With PBEsol ΔSCF on r²SCAN geometries, we obtain for Cu<sub>Hf</sub> in hafnon (HfSiO<sub>4</sub>) (charge -3, atom: Si with 4 O at 1.59 to 1.65 Å, 3.0 Å from the defect) (remark: such values missed their lab check; the frozen core may make Si's shifts 10 to 20% too large) a Si 2p core-level shift relative to the perfect crystal of -1.30 eV.
With r²SCAN ΔSCF on HSE06 geometries, we obtain for a Si atom (bonded to 4 O at 1.60 to 1.64 Å; 5.9 Å into the amorphous SiO2 from the interface) in a stack of non-crystalline SiO<sub>2</sub> on rutile SnO<sub>2</sub>(101) (remark: atoms' shifts narrowly missed their lab check; one small model of the interface; the frozen core made Si's shifts 12% too large in test molecules) a silicon 2p binding energy minus its average over the interior of the amorphous SiO<sub>2</sub> layer of 0.01 eV.
Calculations on a Si atom (bonded to 4 O at 1.66 to 1.79 Å and 1 N at 1.71 Å; bonded to the added O; 0.2 Å into the amorphous SiO2 from the interface) at interstitial O (charge -2; 0.8 Å into the amorphous SiO2 from the interface) in a stack of layer of SiO<sub>2</sub> on top of Si<sub>3</sub>N<sub>4</sub> with r²SCAN ΔSCF on HSE06 geometries (remark: atoms' shifts narrowly missed their lab check; one small model of the interface; atoms move off their sites; the frozen core made Si's shifts 12% too large in test molecules) yield a Si 2p binding energy shift with respect to the same atom without the defect of -2.03 eV.
Calculations on a Si atom (bonded to 1 O at 1.62 Å and 3 Si at 2.33 to 2.35 Å; bonded to the added O; 2.8 Å into the Si from the Si/SiO2 interface at the channel's upper face) at interstitial O (charge 0; 3.5 Å into the Si from the Si/SiO2 interface at the channel's upper face) in a stack of HfO2/SiO2 on Si(001) with PBEsol ΔSCF on HSE06 geometries (remark: atoms' shifts narrowly missed their lab check; one small model of the interface; the frozen core made Si's shifts 12% too large in test molecules) yield a Si 2p binding energy shift with respect to the same atom without the defect of 0.52 eV, a ΔE<sub>B</sub>^initial(Si 2p) vs. the same atom without the defect of 0.22 eV and a core-hole screening contribution to the Si 2p shift with respect to the same atom in the absence of the defect of 0.30 eV.
With PBEsol ΔSCF on HSE06 geometries, we obtain for a Si atom (bonded to 3 O at 1.60 to 1.61 Å and 1 N at 1.73 Å; bonded to the added O; 0.8 Å into the amorphous SiO2 from the interface) at an N dangling bond (backed by two Si) with O in place of the N (charge 0; 0.1 Å into the amorphous SiO2 from the interface) in a stack of (110) silicon with a nitrided SiO<sub>2</sub> dielectric (remark: atoms' shifts narrowly missed their lab check; one small model of the interface; the frozen core made Si's shifts 12% too large in test molecules; includes this model's interface dipole) a Si 2p CLS vs. the average BE inside defect-free Si of 2.56 eV, a Si 2p binding energy shift due to initial-state effects, relative to the line averaged over the silicon interior before the defect is introduced of 0.95 eV and a core-hole relaxation contribution to the Si 2p photoelectron binding-energy shift, with zero at the mean line inside the defect-free silicon of 1.61 eV.
Calculations on O<sub>N</sub>–Hf<sub>Si</sub> in beta-Si<sub>3</sub>N<sub>4</sub> (P6<sub>3</sub>/m) (charge -3, on the N site with 3 Si at 1.73 to 1.74 Å, atom: Si with 1 O at 1.65 Å and 3 N at 1.75 Å, 1.6 Å from the defect) with HSE06 ΔSCF on r²SCAN geometries (remark: such values missed their lab check; the frozen core may make Si's shifts 10 to 20% too large) yield a Si 2p core-level shift relative to the perfect crystal of -1.72 eV.
Calculations on F on C's site next to Sc on Si's site in 4H-SiC (P63mc) (4H polytype, charge 0, on the C site with 4 Si at 1.89 Å and the Si site with 4 C at 1.89 to 1.90 Å, atom: Si with 1 F at 1.64 Å and 3 C at 1.83 to 1.84 Å, 1.6 Å from the defect) with PBEsol ΔSCF on r²SCAN geometries (remark: such values missed their lab check; the frozen core may make Si's shifts 10 to 20% too large) yield a Si 2p core-level shift relative to the same site in the perfect crystal of 0.86 eV and a Si 2p XPS chemical shift vs. the mean of all silicon sites in the defect-free crystal of 0.84 eV.
With r²SCAN ΔSCF on HSE06 geometries, we obtain for a Si atom (bonded to 3 Si at 2.35 to 2.39 Å; 2.1 Å from the defect's centre; 3.0 Å into the Si0.75Ge0.25 from the Si0.75Ge0.25/SiO2 interface at the channel's upper face) at a Si vacancy (charge -2; 1.7 Å into the Si0.75Ge0.25 from the Si0.75Ge0.25/SiO2 interface at the channel's upper face) in a stack of HfO<sub>2</sub>/SiO<sub>2</sub>/strained-Si<sub>0.75</sub>Ge<sub>0.25</sub>(001) stack (Si in-plane lattice parameter) (remark: atoms' shifts narrowly missed their lab check; one small model of the interface; the alloy is an ordered stand-in; atoms move off their sites; the frozen core made Si's shifts 12% too large in test molecules) a Si 2p core-level shift relative to the mean binding energy inside defect-free Si<sub>0.75</sub>Ge<sub>0.25</sub> of -1.40 eV.
With r²SCAN ΔSCF on HSE06 geometries, we obtain for a Si atom (bonded to 4 O at 1.58 to 1.64 Å; 3.9 Å from the defect's centre; 0.5 Å into the amorphous SiO2 from the interface) at interstitial H (charge +1; 1.0 Å into the amorphous SiO2 from the interface) in a stack of orthorhombic Hf0.5Zr0.5O2(100) on amorphous SiO2 (remark: atoms' shifts narrowly missed their lab check; one small model of the interface; the alloy is an ordered stand-in; the frozen core made Si's shifts 12% too large in test molecules) a Si 2p core-electron binding energy shift (ΔCEBE), zeroed at the interior average of the amorphous SiO<sub>2</sub> film without the defect of -0.57 eV.
Calculations on a Si atom (bonded to 4 C at 1.87 to 1.90 Å; 5.8 Å from the defect's centre; 6.4 Å into the 4H-SiC from the interface at the C face (000-1) of 4H-SiC) at interstitial H (charge +1; 4.5 Å into the 4H-SiC from the interface at the Si face (0001) of 4H-SiC) in a stack of SiO2 on the polar faces of 4H-SiC (model 3) with PBEsol ΔSCF on HSE06 geometries (remark: atoms' shifts narrowly missed their lab check; one small model of the interface; the frozen core made Si's shifts 12% too large in test molecules) yield a Si 2p binding energy shift with respect to the average in the interior of defect-free 4H-SiC of 0.24 eV, a silicon 2p chemical shift excluding final-state screening, referred to the average photoemission line inside the defect-free SiC (4H polytype) of 0.24 eV and a screening contribution to the Si 2p binding-energy shift, referenced to the average peak position inside the 4H-SiC without the defect of 0.00 eV.
With PBEsol ΔSCF on HSE06 geometries, we obtain for a Si atom (bonded to 3 O at 1.58 to 1.71 Å and 1 N at 1.82 Å; 2.7 Å from the defect's centre; 0.9 Å into the amorphous SiO2 from the interface) at an O vacancy (charge +2; 1.4 Å into the amorphous SiO2 from the interface) in a stack of SiO<sub>2</sub>/GaN(1-100) (remark: atoms' shifts narrowly missed their lab check; one small model of the interface; the frozen core made Si's shifts 12% too large in test molecules) a Si 2p binding energy shift with respect to the same atom without the defect of 1.17 eV, a ΔE<sub>B</sub>^initial(Si 2p) vs. the same atom without the defect of 1.25 eV and a core-hole screening contribution to the Si 2p shift with respect to the same atom in the absence of the defect of -0.08 eV.
With PBEsol ΔSCF on HSE06 geometries, we obtain for a Si atom (bonded to 1 P at 2.34 Å, 2 Si at 2.35 to 2.36 Å and 1 Ge at 2.45 Å; bonded to the added P; 0.8 Å into the Si0.75Ge0.25 from the interface) at a Si dangling bond (backed by two O and one Si) with P in place of the Si (charge 0; 1.5 Å into the amorphous SiO2 from the interface) in a stack of SiO2 on Si0.75Ge0.25(110) strained to Si (remark: atoms' shifts narrowly missed their lab check; one small model of the interface; the frozen core made Si's shifts 12% too large in test molecules) a Si 2p core-level shift relative to the mean binding energy inside defect-free Si<sub>0.75</sub>Ge<sub>0.25</sub> of -0.13 eV, a silicon 2p chemical shift excluding final-state screening, referred to the average photoemission line inside the Si<sub>0.75</sub>Ge<sub>0.25</sub> without the defect of -0.23 eV and a final-state contribution to the Si 2p binding-energy shift relative to the mean line inside defect-free Si<sub>0.75</sub>Ge<sub>0.25</sub> of 0.10 eV.
With PBEsol ΔSCF on r²SCAN geometries, we obtain for a Si atom (bonded to 3 O at 1.63 to 1.66 Å and 1 Si at 2.51 Å; 1.4 Å from the defect's centre; 4.8 Å into the amorphous SiO2 from the electrode's outer plane) at an O vacancy (3.8 Å into the amorphous SiO2 from the electrode's outer plane) in a stack of amorphous SiO<sub>2</sub> film with Ru(0001) top and bottom electrodes and 1.1 × 10¹⁴ cm⁻² of extra oxygen (remark: atoms' shifts narrowly missed their lab check; one small model of the interface; the shift's zero is unsure by a few tenths of an eV; the frozen core made Si's shifts 12% too large in test molecules) a Si 2p binding energy minus its average over sites 3 to 5.5 Å from the metal in amorphous SiO<sub>2</sub> without the defect of -0.97 eV, a Si 2p initial-state BE shift relative to the average for atoms between 3 and 5.5 Å from the metal in pristine amorphous SiO<sub>2</sub> of -0.22 eV and a final-state contribution to the Si 2p core-level shift relative to the average line 3 to 5.5 Å from the metal in defect-free amorphous SiO<sub>2</sub> of -0.75 eV.
With PBEsol ΔSCF on HSE06 geometries, we obtain for a Si atom (bonded to 3 O at 1.64 to 1.66 Å and 1 Si at 2.48 Å; 1.3 Å from the defect's centre; 4.2 Å into the amorphous Si4O5N2 from the interface) at an O vacancy (charge 0; 4.2 Å into the amorphous Si4O5N2 from the interface) in a stack of Si<sub>4</sub>O<sub>5</sub>N<sub>2</sub>/Si(001) (remark: atoms' shifts narrowly missed their lab check; one small model of the interface; the frozen core made Si's shifts 12% too large in test molecules; includes this model's interface dipole) a Si 2p CLS vs. the average BE inside defect-free Si of 3.17 eV, a Si 2p binding energy shift due to initial-state effects, relative to the line averaged over the silicon interior before the defect is introduced of 1.60 eV and a core-hole relaxation contribution to the Si 2p photoelectron binding-energy shift, with zero at the mean line inside the defect-free silicon of 1.57 eV.
With r²SCAN ΔSCF, we obtain for Si on La's site next to Zr on La's site in hexagonal La2O3 (P-3m1) (charge +2, atom: Si with 4 O at 1.63 to 1.68 Å, part of the defect) (remark: such values missed their lab check; the frozen core may make Si's shifts 10 to 20% too large) a ΔE<sub>B</sub>(Si 2p) relative to Si_La (q = +1) of 0.04 eV, a Si 2p BE shift due to initial-state effects, relative to the Si-on-La defect at q = +1 of 0.04 eV and a final-state contribution to the Si 2p core-level shift relative to Si on the La site in charge state +1 of 0.00 eV.
With HSE06 ΔSCF, we obtain for a Si atom (bonded to 1 O at 1.81 Å and 2 Si at 2.33 Å; 0.0 Å from the defect's centre; 0.6 Å into the Si from the interface) at a Si dangling bond (backed by two Si and one O) (charge -1; 0.6 Å into the Si from the interface) in a stack of Al<sub>2</sub>O<sub>3</sub>/Si(001) (remark: atoms' shifts narrowly missed their lab check; one small model of the interface; the frozen core made Si's shifts 12% too large in test molecules) a Si 2p CLS vs. the average BE inside defect-free Si of -0.14 eV.
Calculations on a Si atom (bonded to 4 O at 1.57 to 1.78 Å; 1.9 Å from the defect's centre; 5.1 Å into the amorphous SiO2 from the interface) at an O vacancy (charge +2; 5.7 Å into the amorphous SiO2 from the interface) in a stack of amorphous SiO<sub>2</sub> on an amorphous InGaZnO<sub>4</sub> substrate (structural model 2) with r²SCAN ΔSCF on HSE06 geometries (remark: atoms' shifts narrowly missed their lab check; one small model of the interface; atoms move off their sites; the frozen core made Si's shifts 12% too large in test molecules) yield a Si 2p binding energy shift with respect to the same atom without the defect of 2.24 eV.
Calculations on a Si atom (bonded to 4 O at 1.55 to 1.66 Å; 1.6 Å from the defect's centre; 2.4 Å into the amorphous SiO2 from the interface) at an O dangling bond (backed by one Si) (charge -1; 1.5 Å into the amorphous SiO2 from the interface) in a stack of amorphous SiO<sub>2</sub> on single-layer MoS<sub>2</sub> with HSE06 ΔSCF on HSE06+D3(BJ) geometries (remark: atoms' shifts narrowly missed their lab check; one small model of the interface; the frozen core made Si's shifts 12% too large in test molecules) yield a Si 2p binding energy shift with respect to the same atom without the defect of -2.24 eV.
With HSE06 ΔSCF, we obtain for a Si atom (bonded to 1 H at 1.51 Å, 1 O at 1.67 Å and 2 Si at 2.34 to 2.37 Å; bonded to the added H; 0.5 Å into the Si from the interface) at an O vacancy with added 2 H (charge 0; at the interface) in a stack of HfO<sub>2</sub>/Si(001) (remark: atoms' shifts narrowly missed their lab check; one small model of the interface; the frozen core made Si's shifts 12% too large in test molecules) a Si 2p CLS vs. the average BE inside defect-free Si of 1.24 eV.
With PBEsol ΔSCF on r²SCAN geometries, we obtain for a Si atom (bonded to 3 O at 1.65 to 1.71 Å and 1 C at 1.84 Å; bonded to the added C; 3.0 Å into the amorphous SiO2 from the electrode's outer plane) at C on O's site (1.4 Å outside the electrode's outer plane) in a stack of amorphous SiO<sub>2</sub> film with Mo(110) top and bottom electrodes and 1.8 × 10¹⁴ cm⁻² of extra oxygen (remark: atoms' shifts narrowly missed their lab check; one small model of the interface; the stack has a lower, rebuilt form; the shift's zero is unsure by a few tenths of an eV; the frozen core made Si's shifts 12% too large in test molecules) a Si 2p binding energy minus its average over sites 3 to 5.5 Å from the metal in amorphous SiO<sub>2</sub> without the defect of -1.57 eV, a Si 2p initial-state BE shift relative to the average for atoms between 3 and 5.5 Å from the metal in pristine amorphous SiO<sub>2</sub> of -0.54 eV and a final-state contribution to the Si 2p core-level shift relative to the average line 3 to 5.5 Å from the metal in defect-free amorphous SiO<sub>2</sub> of -1.03 eV.
With HSE06 ΔSCF, we obtain for a Si atom (bonded to 3 O at 1.62 to 1.65 Å and 1 Si at 2.63 Å; 1.4 Å from the defect's centre; 3.3 Å into the amorphous SiO2 from the interface) at an O vacancy (charge 0; 3.0 Å into the amorphous SiO2 from the interface) in a stack of Si<sub>0.5</sub>Ge<sub>0.5</sub>(001)/SiO<sub>2</sub> heterostructure with the Si<sub>0.5</sub>Ge<sub>0.5</sub> epitaxially strained to Si (remark: atoms' shifts narrowly missed their lab check; one small model of the interface; the alloy is an ordered stand-in; the frozen core made Si's shifts 12% too large in test molecules; includes this model's interface dipole) a Si 2p core-level shift relative to the mean binding energy inside defect-free Si<sub>0.5</sub>Ge<sub>0.5</sub> of 3.82 eV.
Calculations on a Si atom (bonded to 3 N at 1.64 to 1.71 Å; 1.9 Å from the defect's centre; 4.5 Å into the amorphous Si3N4 from the interface at the N face (000-1) of GaN) at an N vacancy (charge +3; 5.3 Å into the amorphous Si3N4 from the interface at the N face (000-1) of GaN) in a stack of Si<sub>3</sub>N<sub>4</sub> on polar-face GaN with r²SCAN ΔSCF on HSE06 geometries (remark: atoms' shifts narrowly missed their lab check; one small model of the interface; includes a wider rearrangement of the stack; the frozen core made Si's shifts 12% too large in test molecules) yield a Si 2p binding energy shift with respect to the same atom without the defect of 1.23 eV.
With HSE06 ΔSCF, we obtain for a Si atom (bonded to 1 H at 1.48 Å, 2 N at 1.64 to 1.71 Å and 1 O at 1.77 Å; 2.3 Å from the defect's centre; 3.7 Å into the amorphous Si2N2O from the interface) at an N vacancy (charge +1; 2.7 Å into the amorphous Si2N2O from the interface) in a stack of Si<sub>2</sub>N<sub>2</sub>O/Si(001) (remark: atoms' shifts narrowly missed their lab check; one small model of the interface; atoms move off their sites; the frozen core made Si's shifts 12% too large in test molecules) a Si 2p binding energy shift with respect to the same atom without the defect of 1.03 eV.
Calculations on a Si atom (bonded to 4 Si at 2.34 to 2.60 Å; 2.1 Å from the defect's centre; 7.7 Å into the Si0.5Ge0.5 from the other interface) at a Ge vacancy (charge -2; 7.8 Å into the Si0.5Ge0.5 from the interface) in a stack of pseudomorphic Si0.5Ge0.5 on Si(001) with HSE06 ΔSCF (remark: atoms' shifts narrowly missed their lab check; one small model of the interface; the frozen core made Si's shifts 12% too large in test molecules) yield a Si 2p binding energy shift with respect to the same atom without the defect of -0.72 eV.